Simulation summary

DFT-HSE06 gives a Si vacancy near the Al$_{2}$O$_{3}$/Si(001) interface (Al$_{2}$O$_{3}$ on the upper Si(001) face, interface 1, 8.6 Å into the Si, site with 4 Si bonds, E$_{F}$ = E$_{VBM}$(Si), μ from Si) (remark: one site in one model; not checked against measurements) a defect formation energy in charge state -2 of 5.78 eV.
DFT-r2SCAN gives a Zn atom (bonded to 4 O at 1.98 to 2.18 Å) in amorphous In-Ga-Zn-O (In:Ga:Zn = 1:3:2) (quenched structure 8, no defects) (remark: such values missed their lab check; a learned potential made the glass) a ⁶⁷Zn NQCC (C_Q) of -14.1 MHz and an electric field gradient asymmetry parameter of 0.87.
r2SCAN+rVV10 gives H$_{2}$ adsorbed on the hydroxylated bixbyite Y$_{2}$O$_{3}$ (111) surface (3.1 bridging OH nm⁻²) (intact molecule, surface coverage 0.52 nm^-2) (remark: not checked against measurements) an electronic adsorption energy ΔE$_{ads}$, exothermic negative of -0.14 eV.
DFT-r2SCAN predicts that Be-substituted AlP (F-43m, 3.12% Be occupancy on the Al site, 7.6×10²⁰ cm⁻³) (neutral dopants arranged periodically, fixed undoped r2SCAN cell, without spin-orbit interaction) (remark: not checked against measurements) has an E$_{V}$ − E$_{F}$ (undoped host with the same number of holes in jellium) of 0.129 eV.
TASK predicts that an O vacancy near the interface of a HfO$_{2}$ and SiO$_{2}$ bilayer on Si(110), HfO$_{2}$ outermost (within the amorphous SiO$_{2}$ layer adjoining the upper (110) silicon surface, at a distance of 1.9 Å from interface 1, 2 Si in the site's first shell) (remark: one site in one model; one charge is only metastable; the defect moves or rebonds away from this site; not converged with the cell's size; the same calculation in HSE06 missed its lab check) has a (+2/0) charge transition level above the Si VBM of -0.68 eV.
DFT-r2SCAN predicts that Ni$_{3}$Si [Pm-3m, No. 221] (L1_2 phase, under uniaxial tensile stress along [110]) has a length of the most stretched Ni–Si bond at 0% tensile strain of 2.448 Å, a length of the most stretched Ni–Si bond at 1% tensile strain of 2.473 Å and a length of the most stretched Ni–Si bond at 2.5% tensile strain of 2.510 Å.
TASK gives F on N's site with added H near the interface of Al2O3 on GaN(0001) (at a depth of 4.7 Å in GaN, measured from interface 1 between its Ga face (0001) and Al$_{2}$O$_{3}$) (remark: one site in one model; shallow levels aren't counted; its depth differs with its charge) a preferred charge state in the p-type limit (Fermi level at the GaN VBM) of 3 e and a stable charge state at the CBM of GaN of 1 e.
DFT-HSE06 gives vanadium on the aluminum site in sapphire (Al$_{2}$O$_{3}$) (charge +1, spin 1/2, about C1 symmetry, nucleus: Al with 6 O at 1.83 to 2.00 Å, 2.83 Å from the atom with the most spin) a net spin within the atom's Voronoi cell of 0.003 electrons and a PAW-sphere s spin population of the atom of 0.001 electrons.
DFT-HSE06 predicts that F on O's site next to Sc on Hf's site in HfZrO4 [Pc] (an ordered alloy, in its lowest form at each charge) (remark: the supercell may bias an open shell's anisotropy; its two charges lie on unlike sites or axes; it may have changed its form; a charge isn't stable at this strain; not checked against measurements) has a (-1/-2) charge transition level above the VBM at -2% biaxial strain in the (001) plane of 5.370 eV.
HSE06 on r2SCAN geometries gives an In atom (bonded to 6 O; 3.66 Å from the defect) at an O vacancy (charge 0; the missing O was bonded to 2 Ga and 1 Zn; nearest metals Ga at 1.5 Å, Ga at 1.6 Å, Zn at 2.2 Å, Zn at 3.6 Å and Zn at 3.6 Å) in amorphous In-Ga-Zn oxide (In:Ga:Zn = 1:4:1) (remark: such values missed their lab check, which had only other elements; a learned potential made the glass) a ¹¹⁵In NMR quadrupolar coupling parameter C_Q of -105 MHz.
rev-vdW-DF2 predicts that the band of the antisymmetric Hf-O stretch of O bonded to two Hf and Mo (one mode per cell) at the reacting site before the step O-MoF5* + H2O → O-MoF4(OH)* + HF (earlier: MoF6 binds at O-H and loses F as HF) on hydroxylated (-111)-oriented monoclinic HfO$_{2}$ surface with 2.3 × 10¹⁴ terminal and 2.3 × 10¹⁴ bridging OH per cm² (slab model with a cell area of 1.3 nm²) (remark: such values missed their lab check in r2SCAN+rVV10; other bonds also changed, which the equation doesn't show) has a ν̃_harm of 594 cm⁻¹.
a collision-limit estimate on PBE0-D3(BJ) gives the gas-phase reaction Hf(SiH3)4 → Hf(SiH3)3 + SiH3 (remark: not checked against measurements) a maximum possible log10 k∞ at 400 °C, k∞ in s⁻¹ of -0.6.
ωB97M-V//ωB97X-D3(BJ) gives the gas-phase reaction PtHF$_{5}$ + H$_{2}$ → PtH$_{2}$F$_{4}$ + HF (remark: this method missed its lab check on transition metals' reaction enthalpies; a species has a lower, rearranged form; strong spin-orbit coupling is left out) a ΔH$_{r}$(T = 298 K) of -502.4 kJ mol⁻¹, a ΔG of reaction at 100 °C and 1 bar of -511.1 kJ mol⁻¹, a ΔG of reaction at 200 °C and 1 bar of -513.1 kJ mol⁻¹, a ΔG of reaction at 300 °C and 1 bar of -515.0 kJ mol⁻¹ and a ΔG of reaction at 400 °C and 1 bar of -516.7 kJ mol⁻¹.
CCSD(T)//ωB97X-D3(BJ) predicts that the gas-phase EI fragmentation SiCl$_{3}$(OAc) + e⁻ → [OAc]⁺ (rearrangement ion) + SiCl$_{3}$ + 2e⁻ (remark: not checked against measurements) has a thermochemical threshold at 0 K of 12.75 eV.
RPBE gives In at the Σ5 (001) twist grain boundary in fcc Rh (A = 0.72 nm² per solute) (remark: the same calculation in r2SCAN missed its lab check) an impurity segregation energy from substitutional solution in bulk rhodium, energetically most favourable site (negative if bound) of -0.64 eV.
PBEsol on HSE06 geometries predicts that palladium on the silicon site (PdSi) in beta-Si$_{3}$N$_{4}$ (charge -2, spin 1, about Cs symmetry, nucleus: Pd with 4 N at 2.03 to 2.06 Å, part of the defect and with the most spin) (remark: transition-metal guests' couplings missed their lab check; the orbital term is left out, and may be large) has a ¹⁰⁵Pd isotropic hyperfine coupling constant A$_{iso}$ of 15.3 MHz and a dipolar ¹⁰⁵Pd hyperfine coupling constant T (A∥ = A$_{iso}$ + 2T) of -11.5 MHz.
RPBE//rev-vdW-DF2 predicts that SiCl$_{3}$N(CH$_{3}$)$_{2}$* → N(CH$_{3}$)$_{2}$* + SiCl$_{3}$* on the Mo/Si-terminated tetragonal MoSi$_{2}$(110) surface (remark: only an estimate, as no saddle converged; the reactant is unbound in this method, so this means little) has a forward activation barrier from the adsorbed reactant of 0.76 eV.
r2SCAN on HSE06 geometries predicts that lithium on the gallium site complexed with manganese on the gallium site (LiGa–MnGa) in GaN (charge +1, spin 1/2, about Cs symmetry, nucleus: Ga with 4 N at 1.92 to 2.00 Å, 3.17 Å from the atom with the most spin, mean of 2 alike) (remark: the ground state is unsure; may not be the lowest state of this charge; may be spin-contaminated) has a ⁶⁹Ga quadrupole coupling constant of 23.4 MHz and a net spin within the atom's Voronoi cell of 0.012 electrons.
DFT-r2SCAN gives S on the Si site at the tetragonal MoSi$_{2}$(110)/Ti(0001) coincidence interface (one solute per 0.71 nm² of interface, lattice-matched at 4:9 surface cells with a 0.1° twist, mismatch strain of 2.8% and 2.5% taken up by Ti) (remark: not checked against measurements; an idealized interface, with no sites tried inside the Ti; a lower structure may exist; a lower, rearranged form isn't counted) a segregation energy at the most stable site, relative to a substitutional site in bulk MoSi$_{2}$ (negative = favorable segregation) of -1.64 eV.
RPBE on rescaled r2SCAN geometries predicts that Cl trapped at a vacancy of Al in PtAl$_{2}$ [Fm-3m, No. 225] (Cl with 4 Pt and 6 Al neighbors) (remark: not checked against measurements; the lowest interstitial has a host atom off its site, which may take a high barrier to reach; in the undisturbed crystal it would dissolve less, bind to vacancies much more strongly and perhaps move faster) has a binding energy of interstitial chlorine to the vacancy excluding ZPE (positive for attraction) of 0.63 eV and a Cl–vacancy binding energy (relative to interstitial Cl, positive for attraction, with r2SCAN ZPE correction) of 0.63 eV.
HSE06 band edges on the r2SCAN+rVV10 line-up predicts that a wurtzite Ga$_{0.67}$Sc$_{0.33}$N(0001) film sandwiched between Zr-terminated ZrN(111) electrodes under short-circuit conditions (single-domain film 8 cation planes thick, less abundant cation ordered in zigzag chains, ZrN in the rock-salt structure strained to match the film) (remark: this method missed its lab check; an interface reacted; carriers spilled into the film in r2SCAN+rVV10, so barriers and fields reflect a pinned band edge, not the interface) has an n-type SBH (polarization away from the interface) of 0.28 eV, an electron barrier height for polarization directed toward the interface of 1.66 eV, a hole Schottky barrier height with polarization pointing away from the interface of 4.02 eV and a p-type Schottky barrier with polarisation pointing towards the interface of 2.63 eV.
DFT-r2SCAN predicts that a Ga atom (bonded to 4 O at 1.83 to 1.90 Å) in non-crystalline Ga-Zn oxide of metal composition Ga:Zn = 1:1 (quenched structure 3, no defects) (remark: such values missed their lab check; a learned potential made the glass) has a ⁷¹Ga C_Q of 21.0 MHz and an electric field gradient asymmetry parameter of 0.38.
DD-PBE0 on HSE06 geometries predicts that Li on Ga's site next to Sn on Ga's site in β-Ga2O3 [C2/m] (charge +1, spin 1, on the Ga site with 4 O at a mean 1.84 Å and the Ga site with 6 O at a mean 2.00 Å, about Cs symmetry, nucleus: Ga with 4 O at 1.82 to 1.86 Å, 3.3 Å from the atom with the most spin) has a ⁶⁹Ga quadrupole coupling constant of -18.7 MHz and a net spin within the atom's Voronoi cell of -0.003 electrons.
ωB97M-V//ωB97X-D3(BJ) gives the gas-phase ion-pair formation e⁻ + GeMe3(NiPr2) → GeMe3⁻ + NiPr2⁺ (rearranged) + e⁻ (remark: not checked against measurements) a thermochemical threshold at 0 K of 6.51 eV.